Computed values

YScAlN3 [Cmmm] by PET-OMat-S (machine-learned potential) -> volume 12.0 Å³/atom
InB3N4 [Pmm2] by PBE+D3(BJ) -> density 3.776 g/cm³, mean distance to the nearest neighbour 1.491 Å, lattice constant a 2.654 Å, lattice constant b 6.091 Å, lattice constant c 5.530 Å, mean distance from the In site to its 3 nearest neighbours 1.987 Å
BeCd4Zn3S8 [Pm] by r2SCAN+D4 -> hole mass (harmonic mean over directions) 0.538 m_e
BaLi2 [P6/mmm] by PET-OMat-S (machine-learned potential) -> elastic constant C44 8.64 GPa, Poisson's ratio (Hill average) 0.302, longitudinal speed of sound in a polycrystal 2.599 km/s, transverse speed of sound in a polycrystal 1.385 km/s, elastic Debye temperature 137.6 K
AgInAsCl [P3m1] by PBEsol -> volume 27.3 Å³/atom
Sn4SSe2Te [Pmmm], +6.75% shear strain between [001] and [010] by r2SCAN -> mean distance to the nearest neighbour 2.937 Å, shortest distance from S to its first shell of neighbours 2.889 Å, longest distance from S to its first shell of neighbours 3.049 Å
sodium potassium niobate [R3m], +3.6% shear strain between [0001] and [1-100] by MACE-MPA-0 (machine-learned potential) -> energy relative to the unstrained cell 0.481 meV/atom, shear stress 0.523 GPa
Hf4ZrC4O [R3m], +1.6% uniaxial strain along [1-100] by PBE -> density of states within about 0.2 eV of the Fermi level 0.282 states/eV per atom, energy relative to the unstrained cell 3.885 meV/atom, uniaxial stress, positive in tension 6.180 GPa
Ru5Ir3Ag2 [Cmmm] by PBE -> density 14.63 g/cm³, mean distance to the nearest neighbour 2.689 Å, lattice constant a 3.879 Å, lattice constant b 19.50 Å, lattice constant c 3.896 Å, mean distance from the Ir site to its 12 nearest neighbours 2.738 Å
NbW3Se6Te2 [Pm], +0.8% uniaxial strain along [010] by optB88-vdW (remark: doubtful) -> density of states within about 0.4 eV of the Fermi level 0.275 states/eV per atom
PdPtSbSn [P3m1], on the lattice of PdPtSbBi by revTPSS -> density of states within about 0.2 eV of the Fermi level 0.463 states/eV per atom, mean Fermi velocity 7.072 10⁵ m/s
YGaN2 [R-3m] by PET-OMat-S (machine-learned potential) (remark: without LO-TO splitting) -> highest zone-center phonon frequency 558 cm-1
Ba3Ti2SnO9 [Amm2] by rigid-ion Morse (force field) (remark: doubtful) -> bulk modulus 160 GPa
CoPtPdNi [Pmmm] by PBEsol -> formation energy -0.01 eV/atom
CuO, sheet by PBEsol (remark: doubtful; without LO-TO splitting) -> highest zone-center phonon frequency 535 cm-1
Cd4SnSiO8 [F-43m] by PBE+D3 (remark: doubtful) -> hole mass (harmonic mean over directions) 1.313 m_e